Simulation summary

second transition state in the aqueous cleavage of the Si-H bond of Si(SiH3)3-H (a cluster model of silicon) by F⁻, 1 further explicit water, etchant at 1 mol/L, associative path; at this point: Si-H breaks and H transfer | B3LYP-D4/C-PCM | r(Si–H_leaving) 2.480 Å | imaginary frequency magnitude 1678 cm⁻¹
the intermediate in the aqueous oxidation of the Si-H bond of SiH2(CH3)-H (a cluster model of hydrogen-rich SiC or SiCO) by peracetic acid, 3 further explicit waters, etchant at 1 mol/L, multistep oxidation; at this point: adduct | B3LYP-D4/C-PCM | r(Si–H_leaving) 1.503 Å | Si–O distance to the incoming group 2.012 Å | ∠(new ligand–central atom–leaving group) 76 °
second transition state in the aqueous cleavage of the Si-H bond of Si(CH3)3-H (a cluster model of hydrogen-rich SiC or SiCO) by OH⁻, 3 further explicit waters, etchant at 1 mol/L, associative path; at this point: Si-H breaks | B3LYP-D4/C-PCM | r(Si–H_leaving) 2.241 Å | imaginary frequency magnitude 215 cm⁻¹
second transition state in the aqueous cleavage of the Si-H bond of Si-H at a corner of a ten-atom cage cut from silicon and capped with H, as on a (111) face (a cluster model of silicon) by NH2O⁻, 3 further explicit waters, etchant at 1 mol/L, associative path; at this point: Si-H breaks | B3LYP-D4/C-PCM | r(Si–H_leaving) 2.683 Å | imaginary frequency magnitude 207 cm⁻¹
oxidative addition IrCl3(g) + SiH2Cl2(g) → IrH(SiHCl2)Cl3(g) | ωB97X-D3(BJ) (remark: a species has a lower, rearranged form; a species is a high-lying triplet, not what would really form) | product Si-H distance for the bond that was broken 1.97 Å | Mayer bond index for the cleaved Si-H bond in the product 0.27 | distance between the newly bonded Ir and Si atoms in the product 2.40 Å | MBO of the newly formed Ir–Si bond in the product 0.72 | distance between the newly bonded Ir and H atoms in the product 1.61 Å | MBO of the newly formed Ir–H bond in the product 0.64
reactant complex of the gas-phase ligand exchange SiH2(CH3)(N(CH3)2) + Al(CH3)3 → SiH(CH3)2(N(CH3)2) + AlH(CH3)2, total electron spin 0 | ωB97X-D3(BJ) | d(Si–H) for the bond broken by the reaction 1.48 Å | Si–H Mayer BO (bond cleaved in the reaction) 0.97 | d(Al–C) for the bond broken by the reaction 1.98 Å | Al–C Mayer BO (bond cleaved in the reaction) 1.04 | Si–C distance (bond formed in the reaction) 3.38 Å | Si-C Mayer bond order (bond formed by the reaction) 0.03
the gas-phase ligand exchange Si(CH3)3(N(CH3)2) + GeH4 → SiH(CH3)3 + GeH3N(CH3)2 | ωB97X-D3(BJ) | distance between the newly bonded Si and H atoms in the first product 1.49 Å | Mayer bond index for the Si-H bond formed in the first product 0.94 | Hirshfeld partial charge on the Si atom of the first product 0.36 e | r(Ge–N) for the bond formed in the second product 1.84 Å | MBO of the newly formed Ge–N bond in product 2 1.00 | Hirshfeld partial charge q(Ge) in the second product 0.33 e
gas-phase oxidative addition Rh(EtCp) + SiHCl3 → RhH(SiCl3)(EtCp) | ωB97X-D3(BJ) (remark: an atom bridges the metal and another atom in the product) | product Si-H distance for the bond that was broken 2.26 Å | Mayer bond index for the cleaved Si-H bond in the product 0.17 | distance between the newly bonded Rh and Si atoms in the product 2.18 Å | MBO of the newly formed Rh–Si bond in the product 0.98 | distance between the newly bonded Rh and H atoms in the product 1.57 Å | MBO of the newly formed Rh–H bond in the product 0.77
second transition state in the aqueous cleavage of the Si-H bond of Si(OSiH3)2(SiH3)-H (a cluster model of silicon's native oxide) by OH⁻ with N(CH3)4⁺, 3 further explicit waters, etchant at 1 mol/L, its parts already together, associative path; at this point: Si-H breaks | B3LYP-D4/C-PCM | r(Si–H_leaving) 2.333 Å | imaginary frequency magnitude 71 cm⁻¹
the intermediate in the aqueous cleavage of the Si-H bond of SiH(GeH3)(OH)-H (a cluster model of SiGe) by HF, 3 further explicit waters, etchant at 1 mol/L, associative path; at this point: adduct | B3LYP-D4/C-PCM | r(Si–H_leaving) 1.487 Å | Si–F distance to the incoming group 1.869 Å | ∠(new ligand–central atom–leaving group) 89 °
intermediate structure in the gas-phase conversion of Pt(CH3)2 and SiHCl3 into PtH(SiCl3)(CH3)2 by oxidative addition, singlet, with both the reactant and the product bonds | ωB97X-D3(BJ) | d(Si–H) for the bond broken by the reaction 1.64 Å | Si–H Mayer BO (bond cleaved in the reaction) 0.56 | Pt–Si distance (bond formed in the reaction) 2.27 Å | Pt-Si Mayer bond order (bond formed by the reaction) 0.78 | Pt–H distance (bond formed in the reaction) 1.74 Å | Pt-H Mayer bond order (bond formed by the reaction) 0.37
first transition state in the aqueous oxidation of the Si-H bond of Si(OH)-H on an edge of a ten-atom cage cut from silicon and capped with H, as on a (100) face (a cluster model of silicon) by H2O2 with HF, 3 further explicit waters, etchant at 1 mol/L, its parts already together, multistep oxidation; at this point: Si-O forms and 2 H transfers | B3LYP-D4/C-PCM | r(Si–H_leaving) 1.493 Å | imaginary frequency magnitude 499 cm⁻¹ | Si···O distance for the bond being formed 1.914 Å | attack angle relative to the bond to the leaving group 87 °
intermediate in the aqueous cleavage of the Si-H bond of SiH2(SiH3)-H (a cluster model of silicon) by NH2O⁻, 3 further explicit waters, etchant at 1 mol/L, associative path; at this point: adduct | B3LYP-D4/C-PCM | r(Si–H_leaving) 1.564 Å | Si–O distance to the incoming group 1.948 Å | ∠(new ligand–central atom–leaving group) 176 °
first transition state in the aqueous cleavage of the Si-H bond of SiH2(OH)-H by water, 3 further explicit waters, in pure water, associative path; at this point: Si-O forms and 2 H transfers | B3LYP-D4/C-PCM | r(Si–H_leaving) 1.491 Å | imaginary frequency magnitude 327 cm⁻¹ | Si···O distance for the bond being formed 1.866 Å | attack angle relative to the bond to the leaving group 93 °
the second transition state in the aqueous oxidation of the Si-H bond of SiH(SiH3)2-H (a cluster model of silicon) by HO2⁻, 6 further explicit waters, etchant at 1 mol/L, multistep oxidation; at this point: H-O forms, Si-H breaks and O-O breaks | B3LYP-D4/C-PCM | r(Si–H_leaving) 1.622 Å | imaginary frequency magnitude 638 cm⁻¹